Calculated properties

low-density a-InGaZnO₄ model with ρ = 5.24 g·cm⁻³, Ga atom (with a share of the trapped electrons; neighbours O at 1.90, 1.92 and 1.95 Å; nearest metal Zn at 2.55 Å; 1.58 Å from the defect) at an O vacancy (charge 0; the missing O was bonded to 1 Ga and 2 Zn; nearest metals Ga at 1.6 Å, Zn at 1.7 Å, Zn at 2.1 Å, Zn at 2.9 Å and Ga at 3.0 Å) by HSE06 on r2SCAN geometries (remark: such values missed their lab check; a learned potential made the glass; includes a lasting rearrangement of the glass; the sign means little, as η is near 1) -> ⁷¹Ga quadrupole coupling constant (C_Q) -15.8 MHz, EFG asymmetry parameter η 0.95